- Ru2RhPt (Pmma, #51): r2SCAN meta-GGA unscreened Drude plasma energy 7.85 eV, unscreened plasma energy (minimum over polarisation directions) 6.67 eV, position of the lowest plasmon resonance 9.27 eV, negative of the ratio of the real to the imaginary part of the permittivity at 633 nm 0.92, solar absorptivity of the opaque material 19 %, VLT (10 nm film) 9 %
- Ca2YPt2 (P4/mbm): r2SCAN meta-GGA unscreened Drude plasma energy 2.88 eV, unscreened plasma energy (minimum over polarisation directions) 2.53 eV, position of the lowest plasmon resonance 9.36 eV, negative of the ratio of the real to the imaginary part of the permittivity at 633 nm 0.12, solar absorptivity of the opaque material 46 %, VLT (10 nm film) 33 %
- Zr3RhPdAuZn3 (P-6, #174): r2SCAN meta-GGA unscreened Drude plasma energy 3.16 eV, unscreened plasma energy (minimum over polarisation directions) 2.36 eV, position of the lowest plasmon resonance 13.46 eV, solar absorptivity of the opaque material 41 %, VLT (10 nm film) 18 %, bandwidth of hyperbolic dispersion 0.00 eV
- YbCu (Pnma): r2SCAN meta-GGA unscreened Drude plasma energy 3.44 eV, unscreened plasma energy (minimum over polarisation directions) 2.84 eV, position of the lowest plasmon resonance 6.91 eV, negative of the ratio of the real to the imaginary part of the permittivity at 633 nm 0.82, solar absorptivity of the opaque material 33 %, VLT (10 nm film) 32 %
- Ba3Au2Zn (P4/mmm, #123): r2SCAN meta-GGA unscreened Drude plasma energy 4.12 eV, unscreened plasma energy (minimum over polarisation directions) 4.06 eV, position of the lowest plasmon resonance 2.97 eV, transparency window width above the plasmon energy 0.00 eV, negative of the ratio of the real to the imaginary part of the permittivity at 633 nm 0.50, solar absorptivity of the opaque material 42 %
- Y3As2S (Immm, #71): r2SCAN meta-GGA unscreened Drude plasma energy 4.33 eV, unscreened plasma energy (minimum over polarisation directions) 4.24 eV, position of the lowest plasmon resonance 1.42 eV, transparency window width above the plasmon energy 0.35 eV, solar absorptivity of the opaque material 58 %, VLT (10 nm film) 60 %
- Ba2Au3Ga4Ge (P-4m2, #115): r2SCAN meta-GGA unscreened Drude plasma energy 3.87 eV, unscreened plasma energy (minimum over polarisation directions) 2.15 eV, position of the lowest plasmon resonance 11.45 eV, negative of the ratio of the real to the imaginary part of the permittivity at 633 nm 0.40, solar absorptivity of the opaque material 37 %, VLT (10 nm film) 27 %
- Ba5LaO6 (C2/m): r2SCAN meta-GGA unscreened Drude plasma energy 2.70 eV, unscreened plasma energy (minimum over polarisation directions) 2.43 eV, position of the lowest plasmon resonance 1.51 eV, transparency window width above the plasmon energy 3.13 eV, solar absorptivity of the opaque material 68 %, VLT (10 nm film) 98 %
- LaAl6 (P4/nbm, #125): r2SCAN meta-GGA unscreened Drude plasma energy 4.10 eV, unscreened plasma energy (minimum over polarisation directions) 2.33 eV, position of the lowest plasmon resonance 13.93 eV, negative of the ratio of the real to the imaginary part of the permittivity at 633 nm 0.05, solar absorptivity of the opaque material 32 %, VLT (10 nm film) 11 %
- LaZnTl (P63/mmc, #194): r2SCAN meta-GGA unscreened Drude plasma energy 2.81 eV, unscreened plasma energy (minimum over polarisation directions) 2.17 eV, position of the lowest plasmon resonance 11.51 eV, negative of the ratio of the real to the imaginary part of the permittivity at 633 nm 0.09, solar absorptivity of the opaque material 45 %, VLT (10 nm film) 28 %
- Sc5PdPt4 (P4/mmm, #123): r2SCAN meta-GGA unscreened Drude plasma energy 6.61 eV, unscreened plasma energy (minimum over polarisation directions) 5.95 eV, position of the lowest plasmon resonance 2.63 eV, transparency window width above the plasmon energy 0.00 eV, negative of the ratio of the real to the imaginary part of the permittivity at 633 nm 0.83, solar absorptivity of the opaque material 34 %
- Zr8Ti (I4/mmm): r2SCAN meta-GGA unscreened Drude plasma energy 4.97 eV, position of the lowest plasmon resonance 9.92 eV, negative of the ratio of the real to the imaginary part of the permittivity at 633 nm 0.35, solar absorptivity of the opaque material 36 %, VLT (10 nm film) 26 %, bandwidth of hyperbolic dispersion 0.00 eV